DFT results

When Heusler GaMnCo2 in Fm-3m, cubic is calculated with r2SCAN, the intermediate principal plasma energy normalized to the largest is 1, the solar absorption efficiency of a flat surface is 47 %, the visible light transmission (VLT) at 10 nm film thickness is 20 %, the −ε′/ε″ (633 nm) is 0.00, the reflectance (633 nm) is 45 % and the ΔR between polarizations at 633 nm is 0 points. When filled beta-Mn-type Pt2Mo3N is calculated with r2SCAN, the density is 14.29 g/cc, the decomposition energy (negative if stable) is 3 meV per atom, the cohesive energy is 5.92 eV/atom and the total DOS at the Fermi energy is 0.22 per eV per atom. When CoK6Se4 in P63mc, hexagonal is calculated with HSE06, the computed VBM–CBM gap is 2.6 eV. When ZnCd4Te5 in R3m, rhombohedral is calculated with HSE06, the lattice contribution to the thermal conductivity at 300 K, maximum over all directions (Boltzmann transport, HSE06) is 4.63 W/m-K. We ran r2SCAN on WHoC2 in Pnma, orthorhombic and found that its intermediate principal plasma energy normalized to the largest is 0.87, its solar absorption efficiency of a flat surface is 50 %, its visible light transmission (VLT) at 200 nm film thickness is 0.00 %, its −ε′/ε″ (555 nm) is 0.00, its reflectance (555 nm) is 47 % and its ΔR between polarizations at 555 nm is 6 points. When the (110) surface plane of HgMgSe2 in I-42d, tetragonal is calculated with r2SCAN, the ionization energy is 6.1 eV. When SrSbBr in C2/m (temperature: 300) is calculated with r2SCAN+rVV10 (remark: without scattering by electrons; metallic, and in good metals electrons carry most of the heat; the lattice part leaves out scattering by electrons, so may be too high), the max. principal κL (300 K, BTE, r2SCAN) is 3.17 W/m-K, the isotropic average of the lattice thermal conductivity tensor at 300 K without isotopic disorder (phonon Boltzmann equation, r2SCAN meta-GGA) is 2.38 W/m-K, the r2SCAN phonon thermal conductivity in the a direction at 300 K from Boltzmann transport theory is 3.17 W/m-K, the b-axis κl at T = 300 K obtained by solving the BTE with the r²SCAN functional is 2.52 W/m-K and the κL,c(300 K) from DFT (r2SCAN) + phonon BTE is 1.41 W/m-K. We ran Boltzmann equation in r2SCAN on Sc2HfN3 in Immm (temperature: 300) and found that its mean ratio of phonon line width to phonon frequency at 300 K (DFT-BTE, r2SCAN) is 0.64 % and its relative coherence contribution to the lattice thermal conductivity at 300 K (BTE, r2SCAN) is 0.70 %. We ran Boltzmann equation in r2SCAN on CoY3O6 in R-3, rhombohedral (temperature: 300, grain: 20) and found that its average lattice thermal conductivity at 300 K from the Boltzmann transport equation with r2SCAN is 11.64 W/m-K, its smallest eigenvalue of the κL tensor at 300 K (r2SCAN-BTE) is 9.27 W/m-K, its ratio of κL in the most conductive direction to that in the least conductive at 300 K (Boltzmann transport, r²SCAN) is 1.38, its mean ratio of phonon line width to phonon frequency at 300 K (DFT-BTE, r2SCAN) is 1.21 %, its relative coherence contribution to the lattice thermal conductivity at 300 K (BTE, r2SCAN) is 3.29 % and its direction-averaged κL (r2SCAN, 300 K, 20 nm grains) is 3.32 W/m-K. When Ti3N2 in Immm, orthorhombic is calculated with r2SCAN+DMFT at 600 K with no U on the anions, the optical spectral weight ratio SW_DMFT/SW_band (0.5 eV cutoff) is 93 %, the T_vis of a 10 nm metal film from DMFT is 24 %, the flat-surface solar absorptivity calculated by DMFT is 41.4 %, the DMFT absorption coefficient at 5000 nm is 35.8 per μm, the reflectivity at 5000 nm (DMFT) is 90 % and the band gap in the paramagnetic state (DMFT optics) is 0.0 eV. We ran HSE06, on the structure from r2SCAN+rVV10, of the electrons alone, at long wavelengths on PbSe in Cmcm, orthorhombic and found that its HSE06-calculated refractive-index anisotropy Δn is 0.854 and its index of refraction calculated with HSE06 is 3.821. As measured, PbSe (NaCl-type, Fm-3m) has a refractive index of 4.54 (at 6000 nm). We ran Boltzmann equation in r2SCAN+U on MoAlO4 in Cmmm, orthorhombic and found that its r2SCAN+U coherence fraction κC/(κP + κC) at 300 K is 1.93 % and its average frequency-normalised phonon broadening at 300 K at the r2SCAN+U level is 1.6 %. When spinel V2FeO4 is calculated with r2SCAN+U, the max. atomic moment is 3.32 μB and the μ0M is 0.00 T. Experiment gives it a saturation moment per atom of 0.151 μB (spinel). When VScCl6 in P-31c, trigonal is calculated with HSE06+D3 (remark: without scattering by spins), the lattice thermal conductivity κa at 300 K (Boltzmann transport, HSE06 hybrid functional) is 3.59 W/m-K, the κL along b at 300 K (BTE, HSE06) is 3.59 W/m-K, the c-axis lattice thermal conductivity at 300 K from the Boltzmann transport equation with HSE06 is 0.92 W/m-K, the lattice contribution to the thermal conductivity at 300 K, maximum over all directions (Boltzmann transport, HSE06) is 3.59 W/m-K and the Tr(κL)/3 of the isotope-pure crystal at 300 K from the phonon Boltzmann equation with HSE06 is 2.73 W/m-K. When Cs2SiAs2 in Ibam, orthorhombic is calculated with r2SCAN, the G is 7 GPa and the Young's modulus E is 20 GPa. When AlRu3Si2 in P4/mmm, tetragonal is calculated with r2SCAN, the density is 8.49 g/cc, the decomposition energy (negative if stable) is 2 meV per atom, the cohesive energy is 6.04 eV/atom and the total DOS at the Fermi energy is 0.23 per eV per atom. We ran r2SCAN+rVV10 on InZnAsTe in R3m, rhombohedral and found that its max. principal κL (300 K, BTE, r2SCAN) is 13.20 W/m-K. We ran r2SCAN+rVV10 on Ruddlesden-Popper ZrBa2S4 and found that its net magnetic moment μ is 0.0 μB/atom. When Bi2Ge3O9 in P63/m, hexagonal is calculated with HSE06, the computed min. direct gap is 4.48 eV. When PtTe5 in P2/m, monoclinic is calculated with r2SCAN, the density is 7.65 g/cc, the decomposition energy (negative if stable) is 43 meV per atom, the cohesive energy is 3.01 eV/atom and the total DOS at the Fermi energy is 0.23 per eV per atom. We ran r2SCAN on Fe8VZr3 in R3m, rhombohedral and found that its density is 7.42 g/cc, its decomposition energy (negative if stable) is 45 meV per atom, its cohesive energy is 5.06 eV/atom and its total DOS at the Fermi energy is 0.82 per eV per atom. When the (311) surface plane of Zr2CuS4 in Fd-3m, cubic is calculated with r2SCAN+rVV10, the surface energy γ is 1.0 J/m2. We ran a constant relaxation time in r2SCAN with spin-orbit coupling on PbSb2Te4 in R-3m, rhombohedral (temperature: 900) and found that its undoped Seebeck coefficient at 900 K is 16 μV/K. We ran r2SCAN on InCdAc in C2/m, monoclinic and found that its average volume per atom is 30 Å³ per atom.